| Crystal | Space group | Functional | Result | lab value |
|---|---|---|---|---|
| monoclinic Cs3CoFeO5 | Pc | r²SCAN+rVV10 | ρ 5.01 g/cm³; ΔE vs. competing phases 39 meV per atom; E_coh 4.26 eV per atom | - |
| monoclinic CaHf2TaN5 | Cm | DFT (PBEsol) | ρ 9.28 g/cm³ | - |
| hexagonal Sr3CoO5 | P63 | DFT (r2SCAN) | ρ 4.77 g/cm³; ΔE vs. competing phases 30 meV per atom; E_coh 5.13 eV per atom | - |
| hexagonal Mg2Ni | - | DFT (PBE) | ρ 3.46 g/cm³; ΔE vs. competing phases -43 meV per atom; E_coh 2.76 eV per atom; DOS(EF) 0.48 per eV per atom | density = 3.46 g/cm³ (Mg2Ni type) |
| monoclinic BaSbO3 | C2/c | DFT (r2SCAN) | ρ 6.61 g/cm³; E_coh 4.82 eV per atom | - |
| cubic RbMnN2 | Fd-3m | DFT (PBE) | ρ 4.32 g/cm³; ΔE vs. competing phases -114 meV per atom; E_coh 4.11 eV per atom; DOS(EF) 0.46 per eV per atom | - |
| monoclinic Pt2SnBi3 | Pm | r²SCAN+rVV10 | ρ 12.32 g/cm³; ΔE vs. competing phases 21 meV per atom; E_coh 4.21 eV per atom; DOS(EF) 0.28 per eV per atom | - |
| cubic MgRh2Se4 | Fd-3m | DFT (r2SCAN) | ρ 6.05 g/cm³; ΔE vs. competing phases 32 meV per atom; E_coh 4.00 eV per atom | - |